Calculated properties

Task: estimate the r²SCAN result for LaRuCu in Imma.
Answer: compression modulus 117 GPa

Q: What does r²SCAN give for Ba2PdGa3 in Fmmm?
A: The mean Ba Bader volume is 29.3 Å3, the mean Pd Bader volume is 29.3 Å3 and the mean Ga Bader volume is 27.0 Å3.

Q: What does r²SCAN give for RhIr in P4/mmm?
A: The main component Vzz of the EFG tensor at Rh is -0.53 ×10²¹ V/m² and the EFG asymmetry (Rh) is 0.00.

Task: estimate the r²SCAN result for Ti2NbB4 in Immm.
Answer: heat of formation -0.95 eV per atom

Q: What does r2SCAN+rVV10 give for RbLiTl2Se2 in Pmc21?
A: The average net Bader charge per Rb atom is 0.77 e, the average net Bader charge per Li atom is 0.87 e, the average net Bader charge per Tl atom is 0.41 e and the average net Bader charge per Se atom is -1.23 e.

Task: estimate the r2SCAN+rVV10 result for Tl2AgPbBr5 in Cmc2_1.
Answer: distance to the convex hull 17 meV atom⁻¹, crystal binding energy relative to isolated atoms 2.91 eV per atom, D_calc 6.55 g/cm3 and E_form (SOC) -0.800 eV per atom

Task: estimate the r2SCAN+rVV10 result for PtIrTe6 in R-3.
Answer: ρλ along the worst axis 36.3 ×10⁻¹⁶ Ω m²

Q: What does r2SCAN+rVV10 give for InICl2 in P-1?
A: The average net Bader charge per In atom is 1.56 e, the average net Bader charge per I atom is -0.35 e and the average net Bader charge per Cl atom is -0.61 e.